Simulation summary

| formula | case | theory | remark | ground-state O partial charge from intrinsic atomic orbitals [e] |
|---|---|---|---|---|
| SiO2 on Si(001) | O atom (bonded to 2 Si at 1.63 to 1.65 Å with an angle of 135°; 3.3 Å from the defect's centre; 0.2 Å into the amorphous SiO2 from the interface) at a Si dangling bond (backed by three Si, a centre of the Pb family) (charge 0; spin moment 1 μB; 1.0 Å into the Si from the interface) in a stack | HSE06 | one small model of the interface | -0.89 |
| a-HfO2-coated a-In2O3 | O atom (bonded to 1 H at 1.00 Å, 1 Hf at 2.22 Å and 2 In at 2.31 to 2.35 Å; bonded to the added H; 0.7 Å into the amorphous In2O3 from the interface) at interstitial H (charge +1; 1.0 Å into the amorphous In2O3 from the interface) in a stack | HSE06 | one small model of the interface | -0.80 |